{"formula": "TiSi2C3", "sg": "I-4m2", "xc": "GGA-PBE", "C13 [GPa]": 129.4, "C33 [GPa]": 319.4, "C44 [GPa]": 72.85}
{"formula": "KMgN2Sc", "sg": "P-4m2", "xc": "r²SCAN", "C13 [GPa]": 11.03, "C33 [GPa]": 70.34, "C44 [GPa]": 4.10, "Poisson's ratio (Voigt–Reuss–Hill average)": 0.299}
{"formula": "LiNaNb2O4", "sg": "P-3m1", "xc": "GGA-PBE", "C13 [GPa]": 44.46, "C33 [GPa]": 248.0, "C44 [GPa]": 61.04, "Poisson's ratio (Voigt–Reuss–Hill average)": 0.233, "longitudinal sound speed in the polycrystalline material [km/s]": 7.131, "transverse wave speed cT in a polycrystalline solid [km/s]": 4.207}
{"formula": "Cd2MgTe4Zn", "sg": "P3m1", "xc": "GGA-PBEsol", "C13 [GPa]": 27.43, "C33 [GPa]": 73.90, "C44 [GPa]": 11.66, "Poisson's ratio (Voigt–Reuss–Hill average)": 0.345, "longitudinal sound speed in the polycrystalline material [km/s]": 3.370, "transverse wave speed cT in a polycrystalline solid [km/s]": 1.638}
{"formula": "Y2OTe2", "sg": "P-6m2", "xc": "GGA-PBE", "C13 [GPa]": 18.92, "C33 [GPa]": 163.0, "C44 [GPa]": 9.38, "Poisson's ratio (Voigt–Reuss–Hill average)": 0.340, "longitudinal sound speed in the polycrystalline material [km/s]": 4.035, "transverse wave speed cT in a polycrystalline solid [km/s]": 1.985}
{"formula": "CsHgSb", "sg": "P63/mmc", "xc": "GGA-PBE", "remark": "doubtful", "C13 [GPa]": 6.14, "C33 [GPa]": 24.14, "C44 [GPa]": 7.64}
{"formula": "AgLi", "sg": "P4/mmm", "xc": "DFT-LDA", "C13 [GPa]": 56.76, "C33 [GPa]": 70.28, "C44 [GPa]": 37.93, "Poisson's ratio (Voigt–Reuss–Hill average)": 0.389}
{"formula": "HfZn2Ga", "sg": "P4/mmm", "xc": "r²SCAN", "C13 [GPa]": 70.69, "C33 [GPa]": 193.2, "C44 [GPa]": 82.41, "Poisson's ratio (Voigt–Reuss–Hill average)": 0.234, "longitudinal sound speed in the polycrystalline material [km/s]": 4.715, "transverse wave speed cT in a polycrystalline solid [km/s]": 2.780}
{"formula": "Al3BiSb2", "sg": "I-4m2", "xc": "optB88-vdW", "C13 [GPa]": 33.59, "C33 [GPa]": 69.42, "C44 [GPa]": 34.07}
{"formula": "HfN2Zr", "sg": "P4/mmm", "xc": "GGA-PBEsol", "C13 [GPa]": 103.6, "C33 [GPa]": 620.6, "C44 [GPa]": 122.8, "Poisson's ratio (Voigt–Reuss–Hill average)": 0.249, "longitudinal sound speed in the polycrystalline material [km/s]": 6.853, "transverse wave speed cT in a polycrystalline solid [km/s]": 3.961}
{"formula": "KLi2PS4", "sg": "I-42m", "xc": "GGA-PBE", "C13 [GPa]": 18.35, "C33 [GPa]": 34.04, "C44 [GPa]": 16.85, "Poisson's ratio (Voigt–Reuss–Hill average)": 0.263, "longitudinal sound speed in the polycrystalline material [km/s]": 4.988, "transverse wave speed cT in a polycrystalline solid [km/s]": 2.829}
{"formula": "MgSe3Zn2", "sg": "P3m1", "xc": "GGA-PBE", "C13 [GPa]": 31.09, "C33 [GPa]": 95.56, "C44 [GPa]": 18.29}
{"formula": "HgS2Sn", "sg": "R3m", "xc": "rev-vdW-DF2", "C13 [GPa]": 21.67, "C33 [GPa]": 96.33, "C44 [GPa]": 4.57, "Poisson's ratio (Voigt–Reuss–Hill average)": 0.392}
{"formula": "In3P2Sb", "sg": "P3m1", "xc": "PBE+D3(BJ)", "remark": "doubtful", "C13 [GPa]": 31.71, "C33 [GPa]": 106.3, "C44 [GPa]": 22.36}
{"formula": "AlAsGa2P2", "sg": "P3m1", "xc": "GGA-PBE", "C13 [GPa]": 33.71, "C33 [GPa]": 152.4, "C44 [GPa]": 41.07}
{"formula": "AsIn3P2", "sg": "I-4m2", "xc": "r2SCAN+D4", "C13 [GPa]": 52.46, "C33 [GPa]": 94.17, "C44 [GPa]": 43.31, "Poisson's ratio (Voigt–Reuss–Hill average)": 0.290, "estimated Vickers hardness (empirical correlation) [GPa]": 4.904, "longitudinal sound speed in the polycrystalline material [km/s]": 4.662}